Simulation summary

| crystal | symmetry | system | theory | remark | result |
|---|---|---|---|---|---|
| Sn3Ge2Si3 | Pmm2 | neutral Ge-on-Sn antisite (GeSn) (site 2 of 3), 32-atom cell, from the pure elements | BEEF-vdW | - | ΔEf -0.2 eV |
| AuAl | I4/mcm | (110) surface, 12.3 Å film | PBEsol+D3(BJ) | doubtful | mean density of states in a window of roughly ±0.2 eV centred on EF 0.324 states/eV per atom |
| Ti5WMn4 | P4/mmm | - | MACE-MPA-0 (machine-learned potential) | - | elastic stiffness c44 42.60 GPa; ν_VRH 0.359; longitudinal wave velocity of the polycrystalline aggregate 5.487 km s⁻¹; aggregate shear-wave velocity VS 2.571 km s⁻¹; Debye temperature ΘD from the average sound velocity 359.1 K |
| NbS3-I | P-1 | Zr-on-Nb substitution (ZrNb) (site 2 of 2), 12.5% Zr | r²SCAN+D3(BJ) | - | unit-cell parameter a 4.974 Å; unit-cell parameter b 6.781 Å; c-axis lattice parameter 9.089 Å; doped-site bond distance d_avg, averaged over the 8 nearest neighbours 2.622 Å; change in average atomic volume -0.189 % |
| RhAsP | P1 | neutral H in an interstitial position (H_i), 36-atom cell, from the pure elements | PBEsol | - | ΔEf 1.0 eV |
| SrGa2Se2Te2 | Cccm | Sb-on-Se substitution (SbSe), 1 in 8 | PBEsol | - | theoretical highest occupied to lowest unoccupied eigenvalue gap 0.190 eV |
| IrAsTe | Pca21 | (010) surface, 12.3 Å film | HSE06 | - | specific surface energy 1.0 J/m2 |
| MnFe5Ni | R3m | - | LDA | doubtful | mean density of states in a window of roughly ±0.4 eV centred on EF 1.583 states/eV per atom; degree of spin polarisation around EF -18.04 %; largest atomic spin magnetic moment 2.451 μ_B |
| Cu3PS4 | P-43m | neutral S-on-Cu antisite (SCu), 32-atom cell | BEEF-vdW | - | mean density of states in a window of roughly ±0.4 eV centred on EF 0.304 states/eV per atom |
| Mg3CdTa2Pd18 | I4mm | - | PBEsol | - | mean density of states in a window of roughly ±0.4 eV centred on EF 0.708 states/eV per atom; mixing energy relative to Mg2TaPd9 and Cd2TaPd9 in the P4/mmm structure 0.627 meV atom⁻¹ |
| (11-20) K4BeP2 surface | R-3m | 11.0 Å film | HSEsol | - | theoretical bandgap 1.2 eV |
| (001) In2ZrCl6 surface | C2/m | 11.5 Å film | SOGGA | - | conduction band minimum below the vacuum level 4.1 eV |
| HfTiSi | P4/nmm | - | PBEsol | - | mean atomic volume 17 Å³ per atom |
| (001) Rh3Ni4 surface | I4/mmm | 12.2 Å film | SevenNet-l3i5 (machine-learned potential) | - | specific surface energy 1.8 J/m2 |
| Ta5Ru6Pt | C2/m | neutral Ru vacancy (VRu) (next to 1 Pt, 5 Ru and 7 Ta), 24-atom cell | PBEsol | doubtful: it relaxed to a cell whose proportions differ from the given one's by over 8% | mean density of states in a window of roughly ±0.4 eV centred on EF 0.637 states/eV per atom |
| corundum-type Ti2O3 | - | - | LDA | - | mean density of states in a window of roughly ±0.4 eV centred on EF 0.588 states/eV per atom |